## AuSeO3Cl [No. 2]
r²SCAN+rVV10 results
C11: 32.8 GPa
C12: 21.5 GPa
C13: 14.3 GPa
C22: 86.9 GPa
C23: 21.9 GPa
C33: 47.7 GPa

## VYSbO6 [No. 9]
r²SCAN+U results
principal EFG component V_zz at the Y site: -2.72 ×10²¹ V/m²
asymmetry parameter of the electric field gradient at Y: 0.80
principal EFG component V_zz at the V site: 7.25 ×10²¹ V/m²
asymmetry parameter of the electric field gradient at V: 0.13
magnitude of the V quadrupole coupling constant: 9.12 MHz
highest NQR transition frequency for V: 1.95 MHz

## Be8CoTi3 [No. 160]
r2SCAN meta-GGA results
real part ε_1 of the complex permittivity for 633 nm light: 2.9
imaginary part of the dielectric function at 633 nm: 28

## ZnCu2Sr2O2S2 [No. 139]
r²SCAN shifted to the HSE06 gap results
static index of refraction (electronic only): 2.35
high-frequency dielectric constant ε_∞: 5.54
n(589 nm): 2.48
Δn(λ → ∞): 0.012
refractive-index anisotropy at 589 nm: 0.019
direct optical absorption onset E_onset at 1 μm⁻¹: 2.52 eV

## ZrTeS [No. 6]
r²SCAN+rVV10 results
barycentre of the filled part of the S 3p band referenced to the Fermi energy: -4.07 eV

## LaCaON [No. 57]
r2SCAN meta-GGA results
electron density-of-states effective mass: 0.75 m_0
CB effective density of states at room temperature: 1.6e+19 cm⁻³
CB1–CB2 separation: 0.23 eV
hole effective mass: 0.92 m_0
hole DOS effective mass: 3.8 m_0
valence-band effective DOS at room temperature: 1.8e+20 cm⁻³

## PtMg2O4 [No. 74]
r2SCAN meta-GGA results
C11: 237 GPa
C12: 86.1 GPa
C13: 117 GPa
C22: 321 GPa
C23: 130 GPa
C33: 196 GPa

## AuGe2 [No. 58]
r2SCAN meta-GGA results
unscreened plasma frequency: 5.59 eV
rms Fermi velocity ⟨v_F²⟩^(1/2): 9.73 ×10⁵ m/s
product of electrical resistivity ρ and carrier mean free path λ: 15.9 ×10⁻¹⁶ Ω m²
minimum plasma frequency: 3.69 eV
highest plasma frequency ω_p in any direction: 6.68 eV
figure of merit ρλ along the optimal transport axis: 10.9 ×10⁻¹⁶ Ω m²

## CrK2P2S7 [No. 12]
r²SCAN+rVV10 results
shortest P–S bond length: 1.98 angstrom
shortest Cr–S bond length: 2.40 angstrom
shortest K–S bond length: 3.16 angstrom

## C4H8CuF2N2O2 [No. 14]
r²SCAN+rVV10 shifted to the HSE06 gap results
index of refraction along b at a wavelength of 589 nm: 1.55
n(589 nm) at 52° from the a axis: 1.61
n at 589 nm along the indicatrix axis 27° from the crystallographic c axis: 1.67

## La2Co2Al [Cmmm]
r2SCAN meta-GGA results
magnetic moment per atom: 0.00 μB per atom

## AlCu6Y2 [No. 164]
r2SCAN meta-GGA results
calculated E_g: 0.00 eV

## YLa3Se6 [No. 148]
r²SCAN+rVV10 results
average electron effective mass: 2.80 m_0

## In3Pt2Ti2Sc [No. 38]
r2SCAN meta-GGA results
real part ε_1 of the complex permittivity for 633 nm light: 0.38
imaginary part of the dielectric function at 633 nm: 25

## Ca2Ge2Bi [No. 127]
r²SCAN+rVV10 results
per-atom electron population of the occupied Bi(6p) states: 3.5
barycentre of the filled part of the Bi 6p band referenced to the Fermi energy: -2.92 eV

## CsMnI3 (cesium manganese triiodide) [No. 194]
r²SCAN+U+rVV10 results
effective mass of electrons in the (001) plane: 1.1 m_0
electron m* (∥ c): 2.8 m_0